[r2SCAN on HSE06 geometries] monoclinic ZrO₂ (space group P2₁/c, monoclinic), defect pair of hafnium at the zirconium position and carbon at the oxygen position, charge +3, spin 1/2, on the O site with 3 Zr at a mean 2.09 Å, about C1 symmetry, nucleus: Zr with 6 O at 2.06 to 2.21 Å and 1 C at 2.33 Å, 2.33 Å from the atom with the most spin (remark: the isotropic part is numerically unsure by about 3 MHz; the isotropic part lacks core polarization; in a test radical the isotropic part was over 25% off the all-electron value): a_iso(⁹¹Zr) = -4.48 MHz